First-principles data

crystal & symmetry & method & a-axis hole effective mass [m₀] \\
\hline
C14H7N4O12Rb & P-1 & r²SCAN+rVV10 & 12 \\